Computed values

Formula, Symmetry, System, Functional, Remark, Result, experiment
Pt3V, "P63/mmc, #194", -, vdW-DF-cx, -, net magnetic moment 0.1 μB/atom, "Pt3V (Cu3Au type, Pm-3m): saturation moment per atom = 0.0253 μB (atomically ordered)"
C22H12S2, "P21, #4", at 2 gigapascals, SCC-DFTB+LJ (tight binding), -, hole mass (harmonic mean over directions) 4.309 m_e, -
C10H20MgO12, "P-1, #2", -, DD-r2SCANH, -, calculated band gap 6.2 eV, -
IrNi5, "P-62m, #189", -, GGA-PBEsol, -, volume 11 Å³/atom, -
AgInSeTe, "P2/m, #10", in the YAgTeSe lattice, GGA-PBEsol, -, calculated band gap 0.0 eV, -
CCdHf2, "Cmcm, #63", -, GGA-PBEsol, -, volume 17 Å³/atom, -
InSc2Ti, "P4/mmm, #123", -, r²SCAN, -, elastic constant C13 72.47 GPa; elastic constant C33 88.55 GPa; elastic constant C44 82.69 GPa; Poisson's ratio (Hill average) 0.289; longitudinal speed of sound in a polycrystal 5.140 km/s; transverse speed of sound in a polycrystal 2.801 km/s, -
Ag4Sc5Sn, "P4/mmm, #123", -, GGA-PBEsol, "doubtful: the average over energy may be far from the value at the Fermi level itself, and can even change the other way", density of states within about 0.2 eV of the Fermi level 0.906 states/eV per atom, -
B6Co2HfV, "C2/m, #12", -, MACE-MPA-0 (machine-learned potential), -, formation energy -0.6 eV/atom, -
Fe2NiZnP, P4/mmm, -, AM05, not the ground state, net magnetic moment 0.8 μB/atom, -
CoCu5Pd3, "Imm2, #44", -, GGA-PBEsol, -, volume 12 Å³/atom, -
Cu8In5Ni, "Amm2, #38", -, r²SCAN, -, formation energy 0.1 eV/atom, -
Cl6InK4Tl, "C2/m, #12", under biaxial strain of +1.5% in the (010) plane, r²SCAN, -, "energy relative to the unstrained cell 1.382 meV/atom; mean in-plane stress, positive in tension 0.456 GPa", -
chalcopyrite CdGeP2, -, -, M06-SX, -, calculated smallest direct gap 1.832 eV, "band gap = 1.8 eV (chalcopyrite, 298 K)"
Be2S3Te2Zn3, "R3m, #160", -, GGA-PBEsol, -, mean electron effective mass 0.20 m_e, -
CdMg3O7Zn3, "R3m, #160", under biaxial strain of +2.4% in the (0001) plane, HSE, -, calculated band gap 2.2 eV, -